diamond(111), with one H on each top C atom, after replacing 1.1 H per nm² by Cl, removal of one surface atom as CCl(g), 0.88 nm² cell
functional: rev-vdW-DF2//r2SCAN+rVV10
remark: not checked against measurements; an upper bound
lowest removal energy found among the sites, with any ligands supplied by the surface: 9.94 eV

monoclinic ZrO2 (P21/c), Ni on Zr's site, charge +2, spin 1, about C1 symmetry
functional: DFT-HSE06
remark: a lower, rearranged state exists
spin population summed over all Ni atoms: -0.05 electrons
spin population summed over all O atoms: 2.11 electrons
spin population summed over all Zr atoms: -0.06 electrons

Si–N bond cleavage in Si(CH3)(OH)2-NHSiH3 (SiCN cluster model) by HF with HCl in aqueous solution, 3 additional explicit water molecules, 1 M preassociated etchant, associative pathway
functional: LC-ωPBE-D3(BJ)/SMD//B3LYP-D4
remark: this method missed its lab check; the change with temperature is unreliable; ωB97M-V's Si-N barriers are far below those from measured etch rates
log10(k_Eyring/s⁻¹) per bond at 80 °C with 1 mol/L pre-associated etchant: 7.1

bare Ru(0001), band of the symmetric C-H stretch of CH3 bonded to three Ru (one mode per cell) at the reacting site after the step InMe3 → InMe2* + Me*, 1.0 nm² cell
functional: DFT-PBEsol
remark: not checked against measurements; the product may have lower forms
IR intensity per cell with the field normal to the surface: 0.0 km/mol

otherwise clean Si0.75Ge0.25(001)-2×1, band of the bend of SiH bonded to three Si (2 modes per cell) at the reacting site before the step Cl* + H* → HCl(g) (at the two atoms of one dimer (Si-Cl and Si-H)), simulation cell of 2.4 nm²
functional: DFT-PBEsol
remark: not checked against measurements
IR intensity per cell with the field normal to the surface: 1.6 km/mol

polar orthorhombic (Pca21) HfO2 with Lu on 6.25% of the cation sites and compensating vacancies on 1.56% of the O sites, (001) film at -2% biaxial strain, one quasi-random Hf30Lu2O63 cell, uniform polarization reversal through the tetragonal structure
functional: r2SCAN+rVV10
remark: this method missed its lab check; real films switch at far lower fields
intrinsic coercive field for forward switching, from the steepest slope of the energy path: 15.7 MV/cm
intrinsic switching field from the maximum slope of the energy path, backward: 13.2 MV/cm

HfO2 (Pca21), Sc on Hf's site next to Ta on Hf's site, charge -1, spin 1/2, about C1 symmetry
functional: r2SCAN on HSE06 geometries
remark: the electron may be partly the host's own
spin population summed over all Hf atoms: 0.08 electrons
spin population summed over all O atoms: 0.23 electrons
spin population summed over all Sc atoms: 0.00 electrons
spin population summed over all Ta atoms: 0.68 electrons

Ge-centred dangling bond with Si₂Ge back-bonds near the SiO2/Si0.5Ge0.5(001) interface with Si0.5Ge0.5 at its own relaxed lattice constant, 0.9 Å into the Si0.5Ge0.5 from interface 1, total charge 0, reaction: Ge-H + H2O → Ge-OH + H2
functional: DFT-HSE06
remark: one path at one site in one model; not checked against measurements
activation barrier in the forward direction: 2.19 eV
back-reaction barrier, Eb,rev: 0.88 eV
ΔE = E_final − E_initial: 1.31 eV

Si-Si bond oxidation by H2O2 with F⁻ ions in aqueous solution, SiH(SiH3)F-SiH3 cluster model of silicon, stepwise oxidation by 1 molar preassociated etchant with 3 added explicit waters
functional: PBE0-D3(BJ)/SMD//B3LYP-D4
remark: this method missed its lab check
free energy of the pre-reaction complex with respect to the isolated reactants at 25 °C: 15.4 kJ mol⁻¹
free energy ΔG of the reaction intermediate referenced to infinitely separated reactants (adduct, 25 °C): 20.7 kJ mol⁻¹
TS2 free energy at 25 °C referenced to infinitely separated reactants (Si-O bond making, Si-Si and O-O bond breaking, 3 H transfers): 37.1 kJ mol⁻¹
relative Gibbs energy of the post-reaction complex (25 °C, separated reactants as zero): -503.0 kJ mol⁻¹

In-Zn-O in the amorphous phase (In:Zn at. ratio 2:1), O atom (neighbours Zn at 1.95 Å (which has 4 O), Zn at 2.02 Å (5 O), In at 2.18 Å (5 O), In at 2.44 Å (6 O)), defect-free, melt-quenched sample 8, broadened by 1 eV, energy scale aligned to the experimental peak of ZnO
functional: LAK with a full core hole on r2SCAN geometries
remark: such values missed their lab check; a learned potential made the glass
photon energy at which the O K-edge absorption cross section first reaches 0.25 Mb: 531.38 eV
O K-edge XAS intensity-weighted average energy (IWAE, 528–548 eV): 538.25 eV
O K-edge XAS peak position (1st of 3 peaks): 533.0 eV
energy of the 2nd of 3 maxima in the oxygen K-edge X-ray absorption spectrum: 535.0 eV
photon energy at the 3rd of 3 O K-edge absorption maxima: 538.8 eV

In-Ga-O in the amorphous phase (In:Ga at. ratio 1:1), O atom (bonded to 2 In and 1 Ga; 2.63 Å from the defect) at an O vacancy with one H 3.2 Å away (charge -1; as H on metal; the missing O was bonded to 3 In and 1 Ga; the metals nearest to the vacant site are Ga at 1.7 Å, In at 1.8 Å, In at 2.5 Å, Ga at 3.6 Å and Ga at 3.7 Å)
functional: DFT-r2SCAN
remark: not checked against measurements; a learned potential made the glass; metals trap two of the electrons, and in HSE06 such forms are almost never as stable as charge +1; without the cell's charged background, about 0.2 eV higher per unit of positive charge; with the core hole its sign may differ
initial-state O 1s core-level shift (CLS) from the mean O binding energy in the defect-free film: 0.09 eV
O 1s BE shift (initial state only, same atom, defective minus pristine): 0.31 eV

bare C54-phase TiSi2(001), N atom (in C3H8N; bonded to 2 C, and to Ti of the surface) of reacted Ti(NEtMe)4 (split into C9H24N3Ti (on Si and Ti) and C3H8N (on Ti)), surface coverage 0.64 nm⁻²
functional: r2SCAN+rVV10
remark: the thin slab distorts; the surface is metastable, as it has a lower form; other products may be lower
shortest N–C bond: 1.45 angstrom
longest N-C bond distance: 1.46 angstrom
interatomic distance of the N-Ti bond (adsorbate to substrate): 1.98 angstrom
height relative to the topmost heavy atom of the surface before adsorption: 2.1 angstrom

Ga_Al centre near the interface of Al2O3-capped GaN(0001), 1.7 Å into the amorphous Al2O3 from interface 1, the Ga face, (0001), of GaN against Al2O3, at a site bonded to 5 O, Fermi level at the VBM of GaN, against α-Ga and fcc Al
functional: DFT-r2SCAN
remark: one site in one model; includes a wider rearrangement of the stack; not checked against measurements
formation energy of the 0 charge state: 2.57 eV

adsorbate-free Ta (110) facet, Cl atom (bonded to 3 Ta of the surface) of the adsorbed product of the step HfCl4 → HfCl3* + Cl*, surface coverage 0.81 nm⁻²
functional: RPBE ΔSCF on r2SCAN+rVV10 geometries
remark: its lab check passed, but had no case like this; the product may have lower forms
Cl 2p3/2 core-level binding energy relative to EF (calibrated against one experimental peak): 199.74 eV

H-covered AlN(0001), reaction N2H4(g) + H* → N2H3* + H2(g) (exchange with a surface group; the molecule's H atom bonds to the surface group's H atom, and the rest of the molecule stays on the surface) at a surface Al atom, H on three top atoms in four, 1.00 nm² cell
functional: r2SCAN+rVV10
remark: not checked against measurements; other bonds change too
ΔE‡_rev (adsorbed products → TS): 0.61 eV

a Si vacancy with added 3 H near the interface of Si3N4 on Si(001), 1.2 Å into the Si from interface 1
functional: HISS
remark: one site in one model; includes a wider rearrangement of the stack; its rebonding leaves an atom further out short of a bond; not checked against measurements
binding energy against dissociation into 3 free H atoms (positive = bound), with charge 0 conserved: 8.78 eV